Simulation summary

the insertion of SiH2 into H3Si-NH2 was studied in CCSD(T) at the basis limit, where its E_bind of the complex equals 94.08 kJ/mol, its activation barrier for insertion equals -42.19 kJ/mol and its ΔE_rxn equals -217.10 kJ/mol.

Within CCSD(T) at the basis limit, the expulsion of CO from H3Si–OCF is found to have an activation barrier of 0.519 eV and a reaction energy ΔE of -2.396 eV.

Within the mean of r2SCAN and BEEF-vdW, oxygen adsorbed on Nb(110) is found to have an adsorption energy of atomic oxygen at 1/4 monolayer coverage of -4.78 eV, a ΔE_ads(O, 1/4 → 1/2 ML) of -4.58 eV, an O adsorption energy (θ = 1/2 → 1 ML) of -3.86 eV, a work-function change Δφ at 1/4 monolayer of -0.08 eV, a perpendicular O vibrational frequency at 1/4 ML of 465 cm-1 and an energy of surface–subsurface layer interchange in the presence of chemisorbed O of 0.00 eV per atom.

a Σ17(410) grain boundary in Cu with substitutional S at the loose site was studied in r2SCAN (CP2K, on a learned potential's structure, mesh ang: 28, transmission mesh ang: 130), where its specific resistance AR equals 0.755 fΩ m².